Q: What does r2SCAN give for a Mo-on-Fe substitution (Mo_Fe) in monoclinic Ni3FeB4 (Pm, No. 6) (1 in 4) (remark: doubtful: it includes the strain energy of another functional's geometry)?
A: The substitution energy E_sub is 0.06 eV.

Task: estimate the PBE result for an ultrathin sheet of In3ScBi2Sb2Te12.
Answer: mixing energy relative to isostructural BiIn2SbTe6 and BiSc2SbTe6 sheets 2.269 meV per atom

Task: estimate the LDA result for an ultrathin sheet of rhombohedral MoSeTe (R3m, No. 160) (1 layer).
Answer: E_form -0.36 eV atom⁻¹

Task: estimate the PBEsol result for a neutral C interstitial defect (C_i) in monoclinic Ti2ZrHf3N6 (P2/m, No. 10) (24-atom cell).
Answer: density of electronic states g(E) within roughly 0.4 eV on either side of the Fermi level 0.317 states/eV per atom

Task: estimate the LDA (VWN) result for the (001) surface of alpha-MoSi2 (I4/mmm) (7.9 Å film).
Answer: density of electronic states g(E) within roughly 0.2 eV on either side of the Fermi level 0.535 states/eV per atom

Q: What does r2SCAN+D3(BJ)-ATM give for F substituting for O (next to 2 Ta and 1 Y) in YScTa2O8 (P2) (12.5% F)?
A: The cell spin magnetic moment is 1 Bohr magnetons and the maximum local spin moment is 0.132 Bohr magnetons.

Task: estimate the RPBE result for a neutral Br self-interstitial (Br_i) in cubic Rb2SbBr6 (Fm-3m, No. 225) (36-atom cell, from the pure elements) (remark: doubtful: it includes the strain energy of another functional's geometry).
Answer: formation energy E_f 1.25 eV

Q: What does r2SCAN give for cubic CdSr(110) surface (Pm-3m, No. 221) (14.0 Å film)?
A: The density of electronic states g(E) within roughly 0.2 eV on either side of the Fermi level is 0.696 states/eV per atom.